Calculated properties

(2×1)-reconstructed Si(100) surface with each dimer atom capped by a single F, etch step (*Si)2(*SiF)SiF → the surface without it + SiF2(g) (SiF2 leaving, with its neighbour's F; doped with As; As in place of a subsurface Si, two bonds from the site), simulation box with 1.18 nm² in-plane area / r2SCAN+rVV10 (remark: this method missed its lab check on barriers; a state is metallic, and so sensitive to the k-mesh; for the first to leave a perfect terrace; for very heavy doping, and the dopant's effect is uncertain by about 0.1 eV; the saddle may be that of another motion) / Ea 3.92 eV / back-reaction barrier from an intermediate 1.01 eV / max(E_later − E_earlier) over all pairs of states on the reaction pathway, desorption included 4.32 eV
amorphous HfO2 with a surface OH density of 6.7 nm⁻², surface O atom (bonded to Hf, and to Ta of the adsorbate; 0.1 Å below the adsorbate-free surface's top heavy atom) beside the adsorbed product of the step O-H* + TaCl5 → O-TaCl4* + HCl, coverage = 0.84/nm2 / r2SCAN ΔSCF on r2SCAN+rVV10 geometries (remark: its lab check passed, but had no case like this; one small patch, and a learned potential made the glass; the product may have lower forms) / BE(O 1s) relative to E_vac of the surface prior to adsorption (single-line experimental calibration) 535.15 eV / O 1s chemical shift referenced to the substrate's own O 1s line 0.80 eV / ΔBE_initial(O 1s) vs. substrate peak 0.79 eV / final-state term of ΔEB(O 1s) relative to the substrate peak 0.01 eV
β-Si3N4(0001) with 6.0 OH and 6.0 NH per nm², C atom (in C11H24N3Zr; bonded to 3 H and N; one of 6 alike) of reacted ZrCp(NMe2)3 (turned into C11H24N3Zr (with H from the slab, on O)), coverage 0.67 per nm² / r2SCAN ΔSCF on r2SCAN+rVV10 geometries (remark: its lab check passed, but had no case like this; the surface is metastable, as it has a lower form; other products may be lower) / BE(C 1s) relative to E_vac of the surface prior to adsorption (single-line experimental calibration) 290.63 eV
m-Hf0.5Zr0.5O2 (space group P21/c) with substitutional Al at 3.12% and Gd at 3.12% of cation sites plus charge-compensating vacancies at 1.56% of O sites, fully relaxed, single Hf15Zr15AlGdO63 SQS / LDA / mean static dielectric constant at fixed strain 18.5 / minimum principal static dielectric constant (clamped, constant strain) 15.6 / middle principal static relative permittivity at fixed strain 19.5 / highest principal component of the static clamped-strain permittivity 20.6
amorphous In-Ga oxide (In:Ga = 1:5), O atom (bonded to 2 In and 1 Ga at 1.84 to 2.06 Å), defect-free, quenched sample 4 / LAK on r2SCAN geometries (remark: such values missed their lab check; a learned potential made the glass) / nuclear quadrupole coupling constant C_Q of ¹⁷O 4.63 MHz
Ru(CH3)Cp(CO)2 adsorbed on Ru(0001) precovered with 7.5 CO per nm², 1.59 nm² cell / rev-vdW-DF2 / nearest-neighbour distance from adsorbate Ru to surface Ru 2.78 angstrom / closest C(ads)–Ru(surf) contact 2.10 angstrom / closest O(ads)–Ru(surf) contact 2.15 angstrom / longest Ru-C bond length in the adsorbate 2.36 angstrom / d_max(C-C) within the adsorbate 1.45 angstrom / carbon–oxygen bond length in the adsorbate 1.25 angstrom
gaseous Zn(C2H5)(hfac), hfac: hexafluoroacetylacetonate / ωB97X-D3(BJ) / total dipole moment 0.28 D
reaction Ni(iPr-amd)2* → Ni(iPr-amd)* + iPr-amd* on Ni/Si-terminated NiSi(111) precovered with 2.6 Si per nm², 1.54 nm² cell, iPr-amd: N,N'-diisopropylacetamidinate / rev-vdW-DF2 (remark: this method missed its lab check on clean surfaces' barriers; the surface itself rearranges; the layer rearranges into a higher form than its reference, and a lower one may exist; the path may rise further; only an estimate, as no saddle converged) / transition-state energy relative to the adsorbed reactant 1.60 eV
amorphous indium gallium zinc oxide with an atomic ratio of In:Ga:Zn = 2:1:1, O atom (bonded to 3 In and 1 Ga; 2.62 Å from the defect) at an O vacancy (charge 0; the missing O was bonded to 1 In, 2 Ga and 1 Zn; nearest metals Ga at 1.6 Å, Ga at 1.6 Å, In at 2.2 Å, Zn at 2.4 Å and In at 3.7 Å) / r2SCAN (remark: not checked against measurements; a learned potential made the glass; with the core hole its sign may differ) / O 1s binding energy shift without final-state effects, relative to the O average in the defect-free film 1.23 eV / initial-state O 1s core-level shift (CLS) from the same atom's binding energy in the pristine structure 0.14 eV
gaseous Ir(C5Me5)(CO), name: carbonyl(pentamethylcyclopentadienyl)iridium / binary-encounter-Bethe (BEB) theory on G0W0 levels//ωB97X-D3(BJ) (remark: not checked against measurements; a ground state's spin is unsure) / total EI cross section (8 eV) 0.528 Å² / total EI cross section (10 eV) 2.04 Å² / total EI cross section (12 eV) 3.92 Å² / total EI cross section (15 eV) 7.55 Å² / total EI cross section (20 eV) 15.6 Å² / total EI cross section (30 eV) 27.0 Å²
homogeneous gas reaction Al(CH3)3 + O → Al(CH2)(CH3)2 + OH (abstraction by O) / r2SCAN-D4//ωB97X-D3(BJ) / 298 K reaction enthalpy -40.8 kJ/mol
α-cristobalite SiO2(101) with 4.9 single silanols per nm², Si atom (in a molecule with no bond to the surface; bonded to 3 O and C) of intact adsorbed SiMe(OMe)3, coverage 0.61 per nm² / PBEsol ΔSCF on r2SCAN+rVV10 geometries (remark: its lab check passed, but had no case like this) / BE(Si 2p3/2) relative to E_vac of the surface prior to adsorption (single-line experimental calibration) 108.11 eV / Si 2p3/2 chemical shift referenced to the substrate's own Si 2p3/2 line -0.29 eV